Task: estimate the RPBE result for Sn4/Ag(111) (unreacted with the surface) (remark: the same calculation in r2SCAN+rVV10 missed its lab check).
Answer: flat-lying to heaped or upright conversion energy 0.39 eV

Task: estimate the PBEsol result for Ni_3/RuO$_2$(110) (clean surface) (unreacted with the surface) (remark: the same calculation in r2SCAN+rVV10 missed its lab check; rests on an intact structure that is metastable against reacting with the surface; the slab's magnetism may be an artefact).
Answer: flat-lying to heaped or upright conversion energy 0.88 eV

Q: What does r2SCAN+rVV10 give for a supported nickel cluster of 6 atoms on uncovered CoSi$_2$(111) (Si-Co-Si trilayer-terminated) (unreacted with the surface) (remark: this method missed its lab check; a larger cell may hold a lower, longer shape; rests on an intact structure that is metastable against reacting with the surface; the flat form isn't level)?
A: The flat-lying to heaped or upright conversion energy is 2.13 eV.

Task: estimate the HSE06+D3(BJ)//r2SCAN+rVV10 result for Ni_4/GaN(10$\bar{1}$0) (clean surface) (unreacted with the surface) (remark: the same calculation in r2SCAN+rVV10 missed its lab check).
Answer: flat-lying to heaped or upright conversion energy 1.19 eV

Task: estimate the HSE06+D3(BJ)//r2SCAN+rVV10 result for Mg_4 on clean Ge(100)-p(2×2) with buckled dimers (unreacted with the surface) (remark: the same calculation in r2SCAN+rVV10 missed its lab check; an atom lies within the surface; may include a change of the surface itself; the flat form isn't level).
Answer: flat-lying to heaped or upright conversion energy 0.82 eV

Task: estimate the PBEsol result for Zn_2 on clean Ta-terminated θ-TaN(0001) (unreacted with the surface) (remark: the same calculation in r2SCAN+rVV10 missed its lab check).
Answer: flat-lying to heaped or upright conversion energy 1.38 eV

Task: estimate the PBEsol result for Re_4/RuAl(110) (clean surface) (unreacted with the surface) (remark: the same calculation in r2SCAN+rVV10 missed its lab check).
Answer: flat-lying to heaped or upright conversion energy 1.95 eV

Task: estimate the r2SCAN+rVV10 result for Fe_6/NiAl(110) (clean surface) (unreacted with the surface) (remark: this method missed its lab check).
Answer: flat-lying to heaped or upright conversion energy 0.03 eV

Task: estimate the rev-vdW-DF2 result for Zn_5/MgO(100) (clean surface) (unreacted with the surface) (remark: the same calculation in r2SCAN+rVV10 missed its lab check; a larger cell may hold a lower, longer shape).
Answer: flat-lying to heaped or upright conversion energy -0.15 eV

Q: What does PBEsol give for a 4-atom Rh cluster on bare IrO2(110) (unreacted with the surface) (remark: the same calculation in r2SCAN+rVV10 missed its lab check; may include a change of the surface itself; the thin slab distorts)?
A: The flat-lying to heaped or upright conversion energy is 0.82 eV.

Task: estimate the r2SCAN+rVV10 result for a 4-atom Pt cluster on β-Si$_3$N$_4$(10$\bar{1}$0) with 4.5 NH$_2$ and 4.5 NH per nm² (unreacted with the surface) (remark: this method missed its lab check; rests on an intact structure that is metastable against reacting with the surface; the flat form isn't level).
Answer: flat-lying to heaped or upright conversion energy 0.18 eV

Q: What does HSE06+D3(BJ)//r2SCAN+rVV10 give for a 4-atom Bi cluster on hydroxylated α-Al2O3(0001), with 15.3 bridging OH per nm² (unreacted with the surface) (remark: the same calculation in r2SCAN+rVV10 missed its lab check; the flat form isn't level)?
A: The flat-lying to heaped or upright conversion energy is -1.55 eV.

Task: estimate the PBEsol result for Au5 adsorbed on single-layer 1T-PtSe$_2$ (unreacted with the surface) (remark: the same calculation in r2SCAN+rVV10 missed its lab check; the flat form isn't level).
Answer: flat-lying to heaped or upright conversion energy 0.03 eV

Task: estimate the HSE06+D3(BJ)//r2SCAN+rVV10 result for Ru_2 on clean monoclinic WO$_3$(001) (unreacted with the surface) (remark: the same calculation in r2SCAN+rVV10 missed its lab check; an atom lies within the surface; may include a change of the surface itself).
Answer: flat-lying to heaped or upright conversion energy 0.56 eV

Q: What does HSE06+D3(BJ)//r2SCAN+rVV10 give for a 6-atom ruthenium nucleus on the surface of monolayer MoTe$_2$ (unreacted with the surface) (remark: the same calculation in r2SCAN+rVV10 missed its lab check; rests on an intact structure that is metastable against reacting with the surface; the program warned about an electronic state; its magnetic state differs between methods; the flat form isn't level)?
A: The flat-lying to heaped or upright conversion energy is -0.81 eV.

Q: What does r2SCAN+rVV10 give for Mg5 adsorbed on single-layer 1T-HfS$_2$ (unreacted with the surface) (remark: this method missed its lab check; the flat form isn't level)?
A: The flat-lying to heaped or upright conversion energy is -0.43 eV.

Q: What does rev-vdW-DF2 give for a 5-atom Mn cluster on bare GaAs(110) (unreacted with the surface) (remark: the same calculation in r2SCAN+rVV10 missed its lab check; a larger cell may hold a lower, longer shape; the flat form isn't level)?
A: The flat-lying to heaped or upright conversion energy is 0.44 eV.

Q: What does rev-vdW-DF2 give for Ni_2/SiO$_2$(101) (α-cristobalite, 2.4 OSiMe3 nm⁻², 2.4 OH nm⁻²) (unreacted with the surface) (remark: the same calculation in r2SCAN+rVV10 missed its lab check; an atom lies within the surface; rests on an intact structure that is metastable against reacting with the surface)?
A: The flat-lying to heaped or upright conversion energy is 0.19 eV.

Task: estimate the PBEsol result for Re5/Cu(111) (unreacted with the surface) (remark: the same calculation in r2SCAN+rVV10 missed its lab check).
Answer: flat-lying to heaped or upright conversion energy -0.71 eV

Q: What does r2SCAN+rVV10 give for adsorbed Sn cluster of size n = 3 on an isolated MoS$_2$ monolayer with a 1/16 fraction of S vacancies in its top S plane (unreacted with the surface) (remark: this method missed its lab check; the flat form isn't level)?
A: The flat-lying to heaped or upright conversion energy is 0.28 eV.

Q: What does HSE06+D3(BJ)//r2SCAN+rVV10 give for Ir_2 on clean monoclinic ZrO$_2$($\bar{1}$11) (unreacted with the surface) (remark: the same calculation in r2SCAN+rVV10 missed its lab check; rests on an intact structure that is metastable against reacting with the surface; the heaped form may be barely stable, or a saddle)?
A: The flat-lying to heaped or upright conversion energy is 1.69 eV.

Task: estimate the PBEsol result for a Fe cluster of 2 atoms on the Si(111) surface, each top Si site bearing a single CH$_3$ (unreacted with the surface) (remark: the same calculation in r2SCAN+rVV10 missed its lab check; an atom lies within the surface; the lowest form lies wholly beneath the top layer; the flat form isn't level).
Answer: flat-lying to heaped or upright conversion energy 1.48 eV

Q: What does r2SCAN+rVV10 give for Sb_4/TaC(100) (clean surface) (unreacted with the surface) (remark: this method missed its lab check)?
A: The flat-lying to heaped or upright conversion energy is 0.88 eV.

Task: estimate the r2SCAN+rVV10 result for Mn5/Al(111) (unreacted with the surface) (remark: this method missed its lab check; rests on an intact structure that is metastable against reacting with the surface).
Answer: flat-lying to heaped or upright conversion energy 0.50 eV

Task: estimate the RPBE result for Nb_5/TiC(100) (clean surface) (unreacted with the surface) (remark: the same calculation in r2SCAN+rVV10 missed its lab check).
Answer: flat-lying to heaped or upright conversion energy 0.56 eV

Q: What does r2SCAN+rVV10 give for an adsorbed Mn 6-mer on O-modified Ru(0001) (2×2 adlayer, θ = 1/4, hcp threefold sites) (unreacted with the surface) (remark: this method missed its lab check; a larger cell may hold a lower, longer shape; rests on an intact structure that is metastable against reacting with the surface; the slab's magnetism may be an artefact)?
A: The flat-lying to heaped or upright conversion energy is 0.90 eV.

Task: estimate the rev-vdW-DF2 result for a 5-atom niobium nucleus on the surface of monolayer MoSe$_2$ (unreacted with the surface) (remark: the same calculation in r2SCAN+rVV10 missed its lab check; the flat form isn't level).
Answer: flat-lying to heaped or upright conversion energy -1.64 eV